Relaxed structures from a DFT study of interstitial Pd at the Lomer edge dislocation in Si (Fd-3m)

They can include metastable forms and reference structures, such as a clean host or a free molecule. Learned potentials proposed many of the starting structures, and made any amorphous part.

The defect in the dipole's cell (PdSi560), relaxed in r2SCAN:
561
Lattice="19.118 -19.3038 -1.9265 19.1181 19.3038 1.9234 0 0 15.3992" pbc="T T T"
Si 19.198 -17.247 -0.002
Si 21.215 -15.865 -0.002
Si 17.388 -15.841 -0.002
Si 15.893 -11.68 -0.001
Si 19.628 -11.738 -0.002
Si 23.469 -11.731 -0.002
Si 12.124 -11.559 -0.001
Si 25.45 -10.367 -0.003
Si 10.193 -10.293 -0.001
Si 14.048 -10.295 -0.001
Si 17.783 -10.318 -0.001
Si 21.552 -10.343 -0.002
Si 8.275 -6.473 -0.001
Si 12.115 -6.472 -0.001
Si 15.827 -6.309 -0.001
Si 19.532 -6.193 -0.003
Si 23.411 -6.162 0
Si 31.304 -6.059 -0.014
Si 27.373 -6.048 -0.01
Si 10.195 -5.238 -0.001
Si 6.492 -5.023 -0.001
Si 13.898 -5.023 -0.001
Si 17.578 -4.813 -0.001
Si 21.403 -4.81 -0.01
Si 25.318 -4.747 -0.012
Si 33.355 -4.745 -0.006
Si 29.356 -4.606 -0.021
Si 8.999 -1.246 -0.001
Si 11.379 -1.246 -0.001
Si 5.412 -0.764 -0.001
Si 14.959 -0.762 -0.002
Si 1.543 -0.708 -0.001
Si 18.818 -0.704 -0.002
Si 35.91 -0.665 -0.004
Si 22.61 -0.602 -0.028
Si 26.772 -0.631 0.037
Si 31.971 -0.543 -0.006
Si 18.852 -18.591 1.924
Si 17.578 -14.485 1.923
Si 21.394 -14.494 1.923
Si 19.531 -13.106 1.923
Si 23.395 -13.133 1.922
Si 15.824 -12.993 1.924
Si 10.194 -9.012 1.924
Si 14.05 -9.01 1.923
Si 17.784 -8.982 1.923
Si 21.554 -8.952 1.923
Si 25.454 -8.933 1.923
Si 29.319 -8.93 1.923
Si 8.263 -7.747 1.924
Si 12.126 -7.747 1.924
Si 15.893 -7.622 1.924
Si 19.629 -7.56 1.923
Si 23.475 -7.567 1.922
Si 27.385 -7.487 1.922
Si 10.193 -3.993 1.924
Si 6.584 -3.723 1.924
Si 13.801 -3.722 1.924
Si 17.381 -3.455 1.923
Si 21.198 -3.461 1.923
Si 25.349 -3.392 1.922
Si 33.511 -3.352 1.923
Si 29.488 -3.196 1.922
Si 8.504 -2.479 1.924
Si 11.88 -2.477 1.924
Si 4.99 -2.098 1.925
Si 15.392 -2.093 1.923
Si 19.19 -2.046 1.924
Si 27.34 -2.038 1.923
Si 35.595 -2.021 1.922
Si 22.895 -1.906 1.923
Si 31.64 -1.902 1.922
Pd 25.117 -0.928 1.922
Si 7.936 1.896 1.924
Si 12.437 1.898 1.924
Si 3.937 2.023 1.925
Si 16.431 2.028 1.924
Si 20.267 2.087 1.923
Si 34.519 2.101 1.922
Si 24.022 2.166 1.923
Si 27.601 2.465 1.922
Si 30.995 2.48 1.923
Si 10.187 3.113 1.924
Si 6.042 3.344 1.924
Si 14.33 3.346 1.924
Si 18.26 3.458 1.924
Si 22.057 3.519 1.924
Si 25.684 3.723 1.923
Si 32.919 3.722 1.922
Si 29.294 3.982 1.922
Si 8.258 7.484 1.924
Si 12.131 7.483 1.924
Si 16.034 7.574 1.924
Si 19.874 7.571 1.923
Si 23.61 7.626 1.923
Si 27.379 7.747 1.923
Si 10.196 8.925 1.923
Si 14.057 8.934 1.923
Si 17.952 8.961 1.924
Si 21.722 8.988 1.923
Si 25.456 9.01 1.923
Si 23.684 12.993 1.923
Si 16.123 13.133 1.922
Si 19.982 13.109 1.923
Si 18.121 14.498 1.923
Si 21.933 14.488 1.923
Si 19.2 -17.247 3.849
Si 21.216 -15.865 3.848
Si 17.391 -15.841 3.848
Si 15.893 -11.68 3.848
Si 19.628 -11.738 3.848
Si 23.469 -11.731 3.847
Si 12.124 -11.56 3.847
Si 25.45 -10.367 3.848
Si 10.193 -10.293 3.849
Si 14.048 -10.295 3.848
Si 17.782 -10.318 3.848
Si 21.552 -10.343 3.847
Si 8.275 -6.473 3.85
Si 12.116 -6.472 3.849
Si 15.827 -6.309 3.848
Si 19.532 -6.193 3.848
Si 23.411 -6.162 3.845
Si 10.195 -5.238 3.849
Si 6.493 -5.023 3.85
Si 13.898 -5.023 3.849
Si 17.578 -4.813 3.848
Si 8.999 -1.246 3.849
Si 11.379 -1.245 3.849
Si 5.412 -0.764 3.85
Si 14.959 -0.762 3.849
Si 1.543 -0.708 3.85
Si 18.818 -0.704 3.849
Si 35.91 -0.665 3.848
Si 26.772 -0.631 3.808
Si 7.545 0.546 3.849
Si 12.829 0.548 3.849
Si 3.605 0.67 3.85
Si 16.761 0.673 3.848
Si 24.458 0.793 3.811
Si 34.101 0.768 3.848
Si 28.116 1.238 3.845
Si 30.501 1.242 3.844
Si 10.19 4.573 3.849
Si 6.168 4.742 3.849
Si 14.211 4.743 3.85
Si 25.603 5.026 3.846
Si 33.015 5.023 3.847
Si 29.306 5.233 3.846
Si 8.23 6.037 3.849
Si 12.152 6.037 3.85
Si 23.676 6.315 3.849
Si 27.388 6.473 3.848
Si 31.228 6.468 3.846
Si 17.958 10.349 3.85
Si 21.725 10.322 3.849
Si 25.458 10.294 3.848
Si 14.064 10.366 3.849
Si 16.042 11.735 3.849
Si 19.882 11.743 3.849
Si 23.615 11.682 3.848
Si 12.142 11.813 3.849
Si 22.125 15.844 3.848
Si 18.311 15.866 3.849
Si 20.319 17.252 3.848
Si 31.304 -6.058 3.859
Si 27.373 -6.048 3.855
Si 21.403 -4.81 3.856
Si 25.318 -4.747 3.857
Si 33.355 -4.744 3.851
Si 29.356 -4.606 3.865
Si 22.611 -0.602 3.874
Si 31.971 -0.542 3.851
Si 20.58 0.765 3.868
Si 18.097 4.822 3.853
Si 21.907 4.842 3.862
Si 16.099 6.176 3.851
Si 19.959 6.213 3.856
Si 18.851 -18.591 5.773
Si 17.579 -14.484 5.773
Si 21.395 -14.494 5.773
Si 19.531 -13.105 5.773
Si 23.395 -13.133 5.772
Si 15.825 -12.993 5.773
Si 10.195 -9.013 5.774
Si 14.049 -9.011 5.773
Si 17.783 -8.983 5.773
Si 21.554 -8.951 5.771
Si 25.453 -8.933 5.773
Si 29.32 -8.933 5.777
Si 8.264 -7.747 5.775
Si 12.126 -7.747 5.774
Si 15.893 -7.623 5.773
Si 19.627 -7.56 5.773
Si 23.474 -7.565 5.771
Si 27.387 -7.49 5.778
Si 10.193 -3.992 5.774
Si 6.583 -3.722 5.775
Si 13.802 -3.722 5.774
Si 17.384 -3.457 5.773
Si 21.211 -3.429 5.772
Si 25.158 -3.334 5.765
Si 33.471 -3.342 5.773
Si 29.329 -3.122 5.775
Si 8.504 -2.478 5.774
Si 11.881 -2.478 5.774
Si 4.987 -2.097 5.775
Si 15.396 -2.096 5.772
Si 19.19 -2.047 5.771
Si 23.043 -2.003 5.76
Si 35.574 -2.019 5.772
Si 27.07 -1.916 5.773
Si 31.575 -1.896 5.773
Si 7.937 1.896 5.774
Si 12.441 1.897 5.775
Si 3.938 2.023 5.775
Si 16.439 2.027 5.775
Si 20.274 2.087 5.793
Si 24.108 2.101 5.773
Si 34.523 2.101 5.772
Si 27.618 2.47 5.771
Si 31.001 2.474 5.77
Si 10.189 3.112 5.775
Si 6.043 3.344 5.774
Si 14.335 3.345 5.775
Si 18.267 3.46 5.784
Si 22.109 3.463 5.772
Si 25.702 3.724 5.77
Si 32.922 3.721 5.771
Si 29.308 3.986 5.77
Si 8.258 7.484 5.774
Si 12.131 7.483 5.775
Si 16.034 7.574 5.776
Si 19.873 7.573 5.78
Si 23.613 7.626 5.774
Si 27.38 7.746 5.773
Si 10.196 8.925 5.775
Si 14.057 8.935 5.776
Si 17.951 8.963 5.778
Si 21.723 8.987 5.774
Si 25.457 9.011 5.774
Si 23.684 12.994 5.773
Si 16.123 13.134 5.777
Si 19.982 13.109 5.775
Si 18.121 14.498 5.774
Si 21.933 14.489 5.774
Si 19.199 -17.248 7.698
Si 21.216 -15.865 7.697
Si 17.39 -15.841 7.698
Si 15.893 -11.681 7.698
Si 19.629 -11.737 7.697
Si 23.469 -11.731 7.697
Si 12.125 -11.56 7.698
Si 25.449 -10.367 7.698
Si 10.194 -10.294 7.699
Si 14.048 -10.295 7.698
Si 17.782 -10.319 7.698
Si 21.552 -10.342 7.697
Si 8.274 -6.472 7.699
Si 12.114 -6.473 7.699
Si 15.824 -6.31 7.698
Si 19.529 -6.191 7.697
Si 23.396 -6.162 7.696
Si 27.351 -6.032 7.695
Si 31.281 -6.039 7.699
Si 10.194 -5.238 7.699
Si 6.491 -5.023 7.699
Si 13.897 -5.023 7.699
Si 17.575 -4.814 7.698
Si 21.393 -4.802 7.696
Si 25.284 -4.732 7.693
Si 33.34 -4.739 7.698
Si 29.32 -4.578 7.7
Si 9.002 -1.244 7.699
Si 11.383 -1.245 7.699
Si 5.411 -0.765 7.7
Si 14.972 -0.763 7.698
Si 1.541 -0.708 7.7
Si 18.843 -0.706 7.698
Si 22.716 -0.663 7.695
Si 35.906 -0.665 7.697
Si 26.668 -0.551 7.692
Si 31.964 -0.544 7.697
Si 7.545 0.545 7.699
Si 12.838 0.546 7.699
Si 3.604 0.669 7.699
Si 16.779 0.671 7.698
Si 20.649 0.719 7.698
Si 24.531 0.761 7.695
Si 34.098 0.767 7.697
Si 28.121 1.241 7.697
Si 30.503 1.243 7.696
Si 10.191 4.573 7.7
Si 6.169 4.742 7.699
Si 14.214 4.743 7.7
Si 18.1 4.822 7.706
Si 21.927 4.818 7.699
Si 25.607 5.022 7.698
Si 33.015 5.022 7.696
Si 29.311 5.233 7.695
Si 8.23 6.037 7.699
Si 12.153 6.036 7.7
Si 16.101 6.176 7.703
Si 19.973 6.198 7.699
Si 23.68 6.311 7.698
Si 27.391 6.47 7.697
Si 31.231 6.469 7.696
Si 21.726 10.322 7.699
Si 25.458 10.294 7.699
Si 14.066 10.364 7.704
Si 17.958 10.35 7.702
Si 16.042 11.734 7.702
Si 19.882 11.743 7.7
Si 23.615 11.682 7.699
Si 12.144 11.808 7.708
Si 22.12 15.845 7.698
Si 18.296 15.869 7.699
Si 20.311 17.252 7.698
Si 18.851 -18.591 9.623
Si 17.58 -14.484 9.623
Si 21.395 -14.494 9.622
Si 19.531 -13.105 9.622
Si 23.395 -13.133 9.622
Si 15.825 -12.993 9.623
Si 10.194 -9.013 9.624
Si 14.048 -9.011 9.624
Si 17.782 -8.982 9.623
Si 21.551 -8.951 9.622
Si 25.448 -8.931 9.622
Si 29.312 -8.924 9.622
Si 8.263 -7.747 9.624
Si 12.125 -7.748 9.623
Si 15.892 -7.623 9.623
Si 19.626 -7.559 9.623
Si 23.469 -7.564 9.622
Si 27.374 -7.478 9.622
Si 10.193 -3.992 9.624
Si 6.583 -3.721 9.624
Si 13.804 -3.722 9.623
Si 17.386 -3.458 9.623
Si 21.213 -3.432 9.622
Si 25.16 -3.338 9.622
Si 33.466 -3.341 9.622
Si 29.316 -3.113 9.622
Si 8.505 -2.477 9.623
Si 11.882 -2.478 9.624
Si 4.987 -2.098 9.624
Si 15.398 -2.096 9.623
Si 19.195 -2.05 9.623
Si 23.052 -2.014 9.622
Si 35.571 -2.019 9.622
Si 27.059 -1.895 9.622
Si 31.57 -1.895 9.622
Si 7.938 1.896 9.624
Si 12.445 1.896 9.623
Si 3.938 2.023 9.624
Si 16.446 2.024 9.623
Si 20.304 2.059 9.623
Si 24.103 2.096 9.623
Si 34.522 2.101 9.621
Si 27.623 2.474 9.622
Si 31.001 2.475 9.622
Si 10.191 3.111 9.624
Si 6.043 3.344 9.624
Si 14.34 3.343 9.624
Si 18.285 3.442 9.623
Si 22.116 3.461 9.623
Si 25.701 3.719 9.622
Si 32.922 3.721 9.622
Si 29.311 3.989 9.622
Si 8.257 7.484 9.625
Si 12.131 7.483 9.626
Si 16.034 7.576 9.625
Si 19.88 7.565 9.624
Si 23.613 7.624 9.623
Si 27.381 7.745 9.623
Si 10.195 8.924 9.627
Si 14.057 8.935 9.627
Si 17.956 8.957 9.625
Si 21.725 8.986 9.623
Si 25.458 9.009 9.623
Si 23.682 12.995 9.623
Si 16.113 13.139 9.624
Si 19.978 13.111 9.624
Si 18.115 14.499 9.624
Si 21.93 14.489 9.623
Si 19.2 -17.247 11.547
Si 21.216 -15.865 11.547
Si 17.391 -15.84 11.547
Si 15.893 -11.68 11.548
Si 19.628 -11.738 11.548
Si 23.469 -11.731 11.547
Si 12.124 -11.56 11.55
Si 25.449 -10.367 11.546
Si 10.193 -10.293 11.548
Si 14.047 -10.295 11.549
Si 17.782 -10.318 11.548
Si 21.551 -10.342 11.547
Si 8.273 -6.473 11.549
Si 12.114 -6.473 11.548
Si 15.824 -6.31 11.548
Si 19.529 -6.191 11.548
Si 23.396 -6.162 11.548
Si 27.351 -6.032 11.549
Si 31.281 -6.039 11.545
Si 10.194 -5.238 11.548
Si 6.491 -5.023 11.548
Si 13.896 -5.023 11.548
Si 17.575 -4.814 11.548
Si 21.393 -4.802 11.549
Si 33.341 -4.74 11.546
Si 29.32 -4.578 11.544
Si 9.002 -1.244 11.548
Si 11.383 -1.245 11.549
Si 5.411 -0.765 11.549
Si 14.972 -0.763 11.548
Si 1.541 -0.708 11.549
Si 18.843 -0.706 11.548
Si 35.906 -0.665 11.546
Si 31.964 -0.544 11.547
Si 7.545 0.545 11.549
Si 12.838 0.546 11.548
Si 3.604 0.669 11.549
Si 16.779 0.671 11.548
Si 20.648 0.719 11.548
Si 34.098 0.767 11.546
Si 28.121 1.241 11.547
Si 30.503 1.243 11.549
Si 10.191 4.573 11.548
Si 6.168 4.742 11.548
Si 14.215 4.741 11.548
Si 18.101 4.82 11.54
Si 21.928 4.818 11.548
Si 25.607 5.022 11.547
Si 33.015 5.022 11.547
Si 29.311 5.233 11.549
Si 8.23 6.036 11.548
Si 12.154 6.034 11.548
Si 16.103 6.173 11.545
Si 19.974 6.197 11.548
Si 23.68 6.311 11.547
Si 27.391 6.47 11.548
Si 31.231 6.469 11.548
Si 21.725 10.322 11.547
Si 25.458 10.294 11.547
Si 14.059 10.37 11.549
Si 17.955 10.352 11.546
Si 16.038 11.737 11.547
Si 19.88 11.743 11.548
Si 23.614 11.682 11.547
Si 12.134 11.819 11.549
Si 22.119 15.845 11.548
Si 18.294 15.87 11.548
Si 20.31 17.252 11.548
Si 25.284 -4.732 11.551
Si 22.716 -0.663 11.55
Si 26.668 -0.551 11.553
Si 24.531 0.761 11.551
Si 18.852 -18.591 13.472
Si 17.578 -14.485 13.473
Si 21.394 -14.494 13.472
Si 19.531 -13.105 13.472
Si 23.395 -13.133 13.472
Si 15.824 -12.993 13.473
Si 10.194 -9.013 13.473
Si 14.049 -9.01 13.473
Si 17.783 -8.983 13.473
Si 21.554 -8.951 13.473
Si 25.453 -8.933 13.471
Si 29.32 -8.933 13.467
Si 8.263 -7.747 13.474
Si 12.125 -7.747 13.473
Si 15.893 -7.622 13.473
Si 19.627 -7.56 13.472
Si 23.474 -7.565 13.473
Si 27.387 -7.49 13.467
Si 10.193 -3.993 13.473
Si 6.583 -3.722 13.473
Si 13.803 -3.722 13.473
Si 17.384 -3.457 13.472
Si 21.211 -3.429 13.473
Si 25.158 -3.334 13.479
Si 33.471 -3.343 13.471
Si 29.329 -3.123 13.469
Si 8.504 -2.478 13.473
Si 11.881 -2.478 13.474
Si 4.987 -2.098 13.474
Si 15.396 -2.096 13.473
Si 19.19 -2.047 13.474
Si 23.043 -2.003 13.485
Si 35.574 -2.019 13.471
Si 27.07 -1.916 13.471
Si 31.576 -1.897 13.471
Si 7.937 1.896 13.473
Si 12.441 1.897 13.472
Si 3.938 2.023 13.474
Si 16.44 2.026 13.472
Si 20.274 2.086 13.453
Si 24.108 2.101 13.473
Si 34.523 2.101 13.47
Si 27.618 2.47 13.473
Si 31.001 2.474 13.476
Si 10.189 3.112 13.473
Si 6.043 3.344 13.473
Si 14.335 3.344 13.473
Si 18.267 3.459 13.464
Si 22.11 3.462 13.475
Si 25.702 3.724 13.475
Si 32.922 3.721 13.472
Si 29.308 3.986 13.475
Si 8.257 7.484 13.472
Si 12.13 7.482 13.471
Si 16.035 7.573 13.47
Si 19.873 7.573 13.466
Si 23.613 7.626 13.471
Si 27.38 7.746 13.472
Si 10.195 8.924 13.47
Si 14.058 8.932 13.469
Si 17.951 8.962 13.469
Si 21.723 8.987 13.471
Si 25.457 9.011 13.471
Si 23.682 12.994 13.472
Si 16.114 13.137 13.473
Si 19.978 13.11 13.473
Si 18.115 14.499 13.473
Si 21.93 14.489 13.473
Si 7.544 0.545 15.398
Si 12.829 0.548 15.398
Si 3.605 0.669 15.399
Si 16.761 0.673 15.398
Si 20.58 0.765 15.378
Si 24.458 0.793 15.435
Si 34.101 0.768 15.395
Si 28.116 1.238 15.399
Si 30.501 1.241 15.4
Si 10.19 4.573 15.398
Si 6.168 4.742 15.398
Si 14.211 4.743 15.397
Si 18.097 4.822 15.394
Si 21.907 4.841 15.385
Si 25.603 5.026 15.399
Si 33.015 5.023 15.397
Si 29.306 5.233 15.399
Si 8.23 6.037 15.398
Si 12.151 6.037 15.397
Si 16.099 6.175 15.396
Si 19.959 6.213 15.391
Si 23.676 6.315 15.396
Si 27.389 6.472 15.397
Si 31.228 6.468 15.398
Si 17.958 10.349 15.396
Si 21.725 10.321 15.396
Si 25.458 10.294 15.397
Si 14.067 10.362 15.393
Si 16.043 11.733 15.396
Si 19.882 11.743 15.397
Si 23.615 11.682 15.397
Si 12.145 11.807 15.389
Si 22.12 15.845 15.398
Si 18.296 15.869 15.398
Si 20.311 17.252 15.397
